At the r2SCAN level, a Mg atom occupying a Zn lattice site (MgZn) in tetragonal Ba4AgZn [#123] (1/4 substitution) shows a unit-cell parameter a of 4.180 Å, a c lattice constant of 15.26 Å, an average nearest-neighbor distance at the 8-coordinate dopant site of 3.614 Å and a relative change in volume per atom of 1.770 %.

According to r2SCAN, trigonal Rh7Pt2 [#162] has a unit-cell parameter a of 4.698 Å, a c lattice constant of 6.652 Å, a mass density of 14.51 g/cm^3, a mean distance to the closest neighbouring atom of 2.675 Å and a minimum distance between any two atoms of 2.657 Å.